First-principles data

Calculations on the gas-phase ligand exchange Hf(N(CH₃)₂)4 + SiH₂Cl₂ → Hf(N(CH₃)₂)3Cl + SiH₂ClN(CH₃)₂ with transition-state theory with Eckart tunneling on PBE0-D3(BJ)//ωB97X-D3(BJ) (remark: not checked against measurements; a far lower saddle may exist; overstated, as the saddle lies below the reactants) yield a log₁₀[k_∞(100 °C)/(cm³ molec⁻¹ s⁻¹)] of -11.1, a log₁₀[k_∞(200 °C)/(cm³ molec⁻¹ s⁻¹)] of -12.2, a log₁₀[k_∞(300 °C)/(cm³ molec⁻¹ s⁻¹)] of -12.9 and a log₁₀[k_∞(400 °C)/(cm³ molec⁻¹ s⁻¹)] of -13.3.
With r2SCAN on r2SCAN+rVV10 geometries, we obtain for a free-standing (011) film of 12 cation layers cut from polar orthorhombic (Pca21) HfO2 (polar axis c, with 3 H2O taken up on each face and 1 × (H⁺ taken off on the positive face and H⁺ added on the negative face) per 37 Å² cell) (remark: not checked against measurements; the bare film is only metastable) an E_ads(H₂O) per cell vs. the bare slab (negative = favourable) of -10.212 eV.
With PBE0-D3(BJ)/SMD//B3LYP-D4, we obtain for the oxidation of the Si–Ge bond in SiH(GeH₃)₂-GeH₃ (a cluster model of SiGe) by aqueous H₂O₂ in the presence of HCl (one-step oxidation by 1 molar preassociated etchant with 3 added explicit waters) (remark: this method missed its lab check; the change with temperature is unreliable; another saddle is lower in this method; ωB97M-V's barriers for Ge and SiGe are far above those from measured etch rates) a log10 of the pseudo-first-order Eyring rate constant per bond in s⁻¹ at 80 °C and 1 mol/L preassociated etchant of -8.4.
Calculations on an O atom (bonded to 5 In; to 4 In without the defect; 3.37 Å from the defect) at interstitial H (charge +1; as a hydroxyl; nearest metals In at 2.6 Å, In at 2.7 Å, In at 3.0 Å, In at 3.1 Å and In at 3.1 Å) in In-Zn-O in the amorphous phase (In:Zn at. ratio 2:1) with r2SCAN (remark: not checked against measurements; a learned potential made the glass; includes a lasting rearrangement of the glass; without the cell's charged background, about 0.2 eV higher per unit of positive charge; with the core hole its sign may differ) yield an initial-state oxygen 1s core-electron binding energy minus its mean value in the film without defects of -0.20 eV and an O 1s BE shift (initial state only, same atom, defective minus pristine) of -0.27 eV.
Calculations on the band of the umbrella of CH3 bonded to C (mixed with the scissor of CH2 bonded to C and Ru; C-C stretch of CH2 bonded to C and Ru; the lower in wavenumber of 2 such; one mode per cell) at the reacting site after the step Ru(dmbd)(CO)3 → Ru(dmbd)(CO)2* + CO* (dmbd = 2,3-dimethylbutadiene) on adsorbate-free W(110) (A_cell = 1.1 nm²) with PBEsol (remark: not checked against measurements; the product may have lower forms) yield an out-of-plane IR intensity per cell of 0.0 km/mol.
Calculations on a Ga atom (with a share of the trapped electrons; neighbours O at 1.86, 1.87 and 1.95 Å; nearest metal In at 2.58 Å; 2.98 Å from the defect) at interstitial H (charge -1; as a hydroxyl; nearest metals Zn at 2.5 Å, Ga at 2.5 Å, Zn at 2.6 Å, Ga at 2.7 Å and Zn at 2.8 Å) in amorphous oxide with a metal composition of In:Ga:Zn = 1:1:2 with r2SCAN (remark: not checked against measurements; a learned potential made the glass; metals trap two of the electrons, and in HSE06 such forms are almost never as stable as charge +1; includes a lasting rearrangement of the glass; without the cell's charged background, about 0.2 eV higher per unit of positive charge; with the core hole its sign may differ) yield an initial-state gallium 1s core-electron binding energy minus its mean value in the film without defects of 0.10 eV and a Ga 1s BE shift (initial state only, same atom, defective minus pristine) of 0.17 eV.
With harmonic transition-state theory on RPBE//rev-vdW-DF2, we obtain for the decomposition of chemisorbed or physisorbed CH₃N(CH₂)CH₂CH₂N to surface-bound CH₂N(CH₂)CH₂CH₂N and H on Co/Si-terminated CoSi₂(110) a decadic logarithm of the forward rate coefficient in s⁻¹ at 200 °C of 0.7, a decadic logarithm of the forward rate coefficient in s⁻¹ at 300 °C of 2.8, a decadic logarithm of the forward rate coefficient in s⁻¹ at 400 °C of 4.3 and a log10 of the site-normalized backward rate constant in s⁻¹ at unit coverages, 300 °C of 5.9.
With RPBE//r2SCAN+rVV10, we obtain for the reaction O-H* + Zr(MeCp)2Me(OMe) → O-Zr(MeCp)2(OMe)* + CH4 (first ligand exchange) on (0001) surface of α-Al₂O₃, hydroxylated with 15.3 bridging OH per nm² (lateral cell size 1.37 nm²) (remark: r2SCAN+rVV10 missed its lab check on barriers; a higher saddle may lie on the way; a lower path may exist; crowded by its periodic images) an activation energy from the adsorbed state of 2.73 eV, an E_TS relative to the separated reactants of 3.21 eV, a backward activation energy from the adsorbed product complex of 2.85 eV and an effective activation barrier E_eff (maximum height of any state above any preceding state, desorption included) of 3.21 eV.